Computed values

CuAlS$_{1.792}$Te$_{0.208}$ (space group I$\bar{4}$2d), random-alloy phase / r2SCAN+rVV10 / mixing energy 23.9 meV/atom / interaction parameter 0.512 eV per shared site / density 3.82 g/cm³ / volume above Vegard's law -0.1 %
InOF(001) slab (space group Fddd), top layer half a plane of F, then O / DFT-r2SCAN / filled surface states above valence top 0.55 eV / tensile surface stress averaged over directions 3.5 N/m
Ba$_{3}$MgSb$_{2}$O$_{9}$ (space group P6$_{3}$/mmc), V$_\text{O}$ center, 6h site at (0.52, 0.04, 0.25) / r2SCAN with HSE06 band edges / emission width at 300 K (hole capture at charge +1) 0.72 eV
Sr$_{4}$AlTaO$_{8}$(010) slab (space group Cmmm), top layer Sr$_{2}$O$_{2}$, then AlTaO$_{4}$, from the bulk band edges / DFT-HSE06 / ionization potential 4.5 eV